Task: estimate the PBEsol ΔSCF on r2SCAN+rVV10 geometries result for a surface N atom (bonded to H and 3 Al; level with the adsorbate-free surface's top heavy atom) beside the adsorbed product of the step N2H4 → NHNH2* + H* (N2H4 dissociates at a bond to H) on bare AlN (10-10) substrate (coverage 1.08 per nm²) (remark: its lab check passed, but had no case like this; the product may have lower forms).
Answer: binding energy Eb of the nitrogen 1s level with respect to the vacuum level of the surface without adsorbates (calibrated to one measured line) 402.43 eV and N 1s BE shift from the substrate signal 1.07 eV

Q: What does GGA-PBEsol give for the band of the bend of OH bonded to Si (mixed with the motion of the slab's own bonds; the lower in wavenumber of 2 such; one mode per cell) at the reacting site after the step O-HfCl3* + N2H4 → O-HfCl2(NHNH2)* + HCl (earlier: HfCl4 binds at O-H and loses Cl as HCl) on α-cristobalite SiO2(101) with a single-silanol density of 4.9 nm⁻² (1.6 nm² cell) (remark: not checked against measurements; another conformer than in r2SCAN+rVV10; the product may have lower forms; less sure, as it couples to atoms that were held)?
A: The infrared intensity per cell for polarization perpendicular to the surface is 89 km/mol.

Q: What does RPBE on r2SCAN geometries give for vacancy-mediated La diffusion in rhodium aluminide (#221) (on Al's site, paired with a vacancy of Al) (remark: the same calculation in r2SCAN missed its lab check; an upper bound)?
A: The Q at fixed vacancy concentration is 1.49 eV.

Q: What does r2SCAN+rVV10 give for one Ne atom in LaAlO3 glass (at one cell's bottleneck, in a ring of 2 Al, 2 La and 4 O atoms, centred 1.15 Å from the nearest atom of the undisturbed glass, closest contact Ne to O 2.33 Å, at the transition state) (remark: a learned potential made the glass; bonds of the glass change; the top is approximate, as no saddle converged)?
A: The Ne Bader charge is -0.07 e, the largest atomic displacement u_max (glass atoms only) is 1.22 Å and the glass-network distortion energy ΔE_dist is 0.83 eV.

Task: estimate the RPBE on r2SCAN geometries result for Sc on Si's site in NiSi (Pnma) (remark: not checked against measurements).
Answer: Sc impurity formation energy, referenced to bulk Sc and bulk Si 0.14 eV

Task: estimate the ωB97M-V/SMD//B3LYP-D4 result for the aqueous cleavage of the Si-H bond of SiH2(CH3)-H (a cluster model of hydrogen-rich SiC or SiCO) by HF2⁻ (3 further explicit waters, etchant at 1 mol/L, associative path) (remark: this method missed its lab check; in ωB97M-V/SMD it lies below a neighboring minimum, so is no barrier from that side).
Answer: free energy of the second transition state (Si–H bond breaking and hydrogen transfer) with respect to the isolated reactants at 25 °C 73.1 kJ/mol

Task: estimate the rev-vdW-DF2 result for an ordered monolayer of the alcohol C10H5F17O (R-OH → RO* + ½ H2, R = 1H,1H,2H,2H-perfluorodecyl) on pristine Ta(110) (3.26 molecules per nm², 1 per cell) (remark: this kind of calculation missed its lab check).
Answer: monolayer height, measured from the uncoated surface's highest atom to the molecules' highest atom with H omitted 13.5 Å

Task: estimate the r2SCAN on HSE06 geometries result for an Al substitutional on Hf neighboring an Al substitutional on Hf in monoclinic hafnia (charge -1, spin 1/2, about C1 symmetry, nucleus: O with 1 Al at 1.95 Å and 2 Hf at 2.01 to 2.03 Å, 2.54 Å from the atom with the most spin) (remark: this charge is never the stable one; in a test radical the isotropic part was over 25% off the all-electron value).
Answer: ¹⁷O hyperfine coupling (Axx + Ayy + Azz)/3 -7.86 MHz and ¹⁷O anisotropic HFCC A_aniso (A∥ = A_iso + 2A_aniso) -7.32 MHz

Task: estimate the TASK result for an In monovacancy near the interface of Al2O3-capped, As-terminated In0.5Ga0.5As(001) (2.3 Å into the In0.5Ga0.5As from interface 2, the lower As-terminated (001) face of In0.5Ga0.5As against Al2O3, at a site bonded to 4 As) (remark: one site in one model; one charge is only metastable; includes a wider rearrangement of the stack; the same calculation in HSE06 missed its lab check).
Answer: trap energy ET − EV for the -2/-3 transition, with respect to the In0.5Ga0.5As valence band 1.23 eV

Q: What does GGA-PBEsol give for antisite disorder in Ni3Al (Pm-3m) (long-range order parameter 0.49, where 1 is ordered and 0 random, begun with parallel moments) (remark: any ferromagnetism of this host is weak, and may not be real)?
A: The electronic density of states at the Fermi energy, N(EF) is 1.0 states/(eV atom) and the excess energy per atom over the defect-free crystal is 0.093 eV atom⁻¹.

Q: What does TASK give for the oxygen-vacancy–hydrogen complex near the interface of SiO2-capped polar GaN (1.4 Å into the amorphous SiO2 from interface 2, the N face, (000-1), of GaN against SiO2) (remark: one site in one model; one charge is only metastable; the passivant doesn't stay bonded at the defect; the same calculation in HSE06 missed its lab check)?
A: The trap energy ET − EV for the +1/0 transition, with respect to the GaN valence band is 3.94 eV.

Q: What does r2SCAN+rVV10 with HSE06 band edges give for a Ta interstitial defect in AlGaSb2 (#115) (an ordered alloy, in the growth that favours it most, with chemical potentials relative to the elements of -0.41 eV for Ta) (remark: a lower state may be missing; not checked against measurements)?
A: The formation energy E_f of the defect with charge +3 for a Fermi level at the top of the valence band is 2.94 eV, the formation energy E_f of the defect with charge +2 for a Fermi level at the top of the valence band is 2.59 eV, the formation energy E_f of the defect with charge +1 for a Fermi level at the top of the valence band is 3.07 eV, the formation energy E_f of the defect with charge 0 for a Fermi level at the top of the valence band is 3.87 eV, the formation energy E_f of the defect with charge -1 for a Fermi level at the top of the valence band is 5.05 eV and the formation energy with the Fermi level at midgap is 3.62 eV.